Simulation summary

Crystal; Case; Theory; Remark; Shortest bond length Co-Co [Å]; Longest bond length Co-Co [Å]; Bond length Co-C (to the adsorbate) [Å]
bare (0001)-oriented cobalt surface; "surface Co atom (bonded to 9 Co, and to 2 C of the adsorbate; 0.1 Å above the adsorbate-free surface's top heavy atom; one of 2 alike) beside reacted thiophene (rearranged), 1.19 nm⁻² coverage"; r2SCAN+rVV10; other products may be lower; 2.41; 2.61; 2.06